Calculated properties

When TaTiMn$_4$Al$_2$ (space group P4/mmm) is calculated with PBEsol, the electronic DOS in a window of about ±0.4 eV centered on the Fermi energy is 0.740 states/eV per atom, the DOS spin polarization near E$_F$ is -76.60 %, the highest spin moment of any atom is 1.436 μ_B, the magnetocrystalline anisotropy energy E$_{MCA}$ (positive favors an easy axis) is -0.072 meV atom⁻¹, the K$_u$ is -0.903 MJ/m³ and the orbital moment of the most magnetic element is 0.018 μ_B.
When the Cl$_{\mathrm{O}}$ defect (3-fold site) in europium orthotantalate (space group C2/c) (substituted fraction x = 1/16) is calculated with PBEsol, the electronic DOS in a window of about ±0.4 eV centered on the Fermi energy is 1.194 states/eV per atom, the DOS spin polarization near E$_F$ is 100 %, the net magnetic moment of the simulation cell (spin only) is 25 μ_B and the highest spin moment of any atom is 6.189 μ_B.
When palladium monotelluride (space group R-3m) is calculated with optB86b-vdW, the electronic DOS in a window of about ±0.4 eV centered on the Fermi energy is 0.514 states/eV per atom.
When BaAl$_4$ (space group I4/mmm) is calculated with LDA, the electronic DOS in a window of about ±0.4 eV centered on the Fermi energy is 0.305 states/eV per atom.